{"formula": "intermetallic HfZr2In9", "sg": "Fmmm, orthorhombic", "xc": "r²SCAN", "D(E) averaged from about 0.4 eV below to about 0.4 eV above E_F [states/eV per atom]": 0.349, "highest Gamma-point phonon wavenumber of the calculated cell [1/cm]": 194.9, "formation energy referenced to the I4/mmm phases of ZrIn3 and HfIn3 [meV/atom]": -0.289}